r2SCAN with a full core hole gives an O atom (neighbours Ga at 1.91 Å (which has 4 O), In at 2.11 Å (5 O), In at 2.17 Å (6 O), Ga at 2.19 Å (5 O)) in a-InGaO (In:Ga = 2:1) (defect-free, melt-quenched sample 1, broadened by 1 eV, energy scale aligned to the experimental peak of ZnO) (remark: not checked against measurements; a learned potential made the glass) an O K-edge σ_abs at peak 1 of 3 of 0.92 Mb, an absolute height of the 2nd of 3 peaks in the oxygen K-edge absorption spectrum of 0.81 Mb and a σ_peak (O K-edge XAS, peak 3 of 3) of 0.43 Mb. r2SCAN with a full core hole gives an O atom (of a hydroxyl; neighbours Zn at 2.05 Å (which has 4 O), Ga at 2.08 Å (5 O), Zn at 2.15 Å (4 O); H at 0.978 Å; 0.98 Å from the defect) at interstitial H (charge +1; as a hydroxyl; nearest metals Zn at 2.4 Å, Ga at 2.4 Å, Zn at 2.4 Å, Ga at 2.6 Å and Zn at 3.0 Å) in a-GaZnO (Ga:Zn = 1:1) (1 eV broadening applied, energy calibrant: measured ZnO peak) (remark: not checked against measurements; a learned potential made the glass) an O K-edge XAS cross section at the maximum of the sole peak of 1.39 Mb. r2SCAN with a full core hole gives an O atom (of a hydroxyl; neighbours In at 2.13 Å (which has 5 O), In at 2.14 Å (6 O); H at 0.965 Å; 0.96 Å from the defect) at interstitial H (charge +1; as a hydroxyl; nearest metals In at 2.6 Å, In at 2.7 Å, Zn at 3.0 Å, Zn at 3.6 Å and Zn at 3.8 Å) in low-density a-InGaZnO4 (ρ = 4.75 g/cm³) (1 eV broadening applied, energy calibrant: measured ZnO peak) (remark: not checked against measurements; a learned potential made the glass) an O K-edge σ_abs at peak 1 of 3 of 1.78 Mb, an absolute height of the 2nd of 3 peaks in the oxygen K-edge absorption spectrum of 0.61 Mb and a σ_peak (O K-edge XAS, peak 3 of 3) of 0.77 Mb. r2SCAN with a full core hole predicts that an O atom (neighbours Ga at 1.86 Å (which has 4 O), Zn at 1.99 Å (4 O), In at 2.04 Å (4 O)) in amorphous 3:2:1 indium-gallium-zinc oxide (defect-free, melt-quenched sample 5, broadened by 1 eV, energy scale aligned to the experimental peak of ZnO) (remark: not checked against measurements; a learned potential made the glass) has an O K-edge σ_abs at peak 1 of 4 of 0.92 Mb, an absolute height of the 2nd of 4 peaks in the oxygen K-edge absorption spectrum of 0.87 Mb, a σ_peak (O K-edge XAS, peak 3 of 4) of 0.48 Mb and a photoabsorption cross-section σ at O K-edge peak 4 of 4 of 0.41 Mb. r2SCAN with half a core hole predicts that an O atom (neighbours Ga at 1.78 Å (which has 4 O), Zn at 1.91 Å (5 O), Zn at 2.02 Å (5 O)) in amorphous 1:4:1 indium-gallium-zinc oxide (defect-free, melt-quenched sample 5, broadened by 1 eV, energy scale aligned to the experimental peak of ZnO) (remark: not checked against measurements; a learned potential made the glass) has an O K-edge σ_abs at peak 1 of 4 of 1.38 Mb, an absolute height of the 2nd of 4 peaks in the oxygen K-edge absorption spectrum of 0.69 Mb, a σ_peak (O K-edge XAS, peak 3 of 4) of 0.52 Mb and a photoabsorption cross-section σ at O K-edge peak 4 of 4 of 0.57 Mb. r2SCAN with half a core hole gives an O atom (neighbours Ga at 1.91 Å (which has 4 O), Zn at 1.96 Å (4 O), Zn at 2.04 Å (4 O), Zn at 2.07 Å (4 O); 2.21 Å from the defect) at an O vacancy (charge +2; the missing O was bonded to 2 Ga and 2 Zn; nearest metals Ga at 2.1 Å, Zn at 2.2 Å, Zn at 2.4 Å, Ga at 2.4 Å and Zn at 3.2 Å) in amorphous 2:1:3 indium-gallium-zinc oxide (1 eV broadening applied, energy calibrant: measured ZnO peak) (remark: not checked against measurements; a learned potential made the glass) an O K-edge σ_abs at peak 1 of 4 of 1.11 Mb, an absolute height of the 2nd of 4 peaks in the oxygen K-edge absorption spectrum of 0.78 Mb, a σ_peak (O K-edge XAS, peak 3 of 4) of 0.70 Mb and a photoabsorption cross-section σ at O K-edge peak 4 of 4 of 0.68 Mb. r2SCAN with a full core hole gives an O atom (of a hydroxyl; neighbours Ga at 1.88 Å (which has 4 O), Ga at 1.91 Å (5 O); H at 0.984 Å; 0.98 Å from the defect) at interstitial H (charge +1; as a hydroxyl; nearest metals Ga at 2.6 Å, Ga at 2.6 Å, Ga at 2.7 Å, Ga at 3.1 Å and In at 3.3 Å) in amorphous In-Ga oxide (In:Ga = 1:2) (1 eV broadening, energy scale calibrated to ZnO's measured peak) (remark: not checked against measurements; a learned potential made the glass; includes a lasting rearrangement of the glass) an O K-edge XAS cross section at the maximum of the sole peak of 1.29 Mb.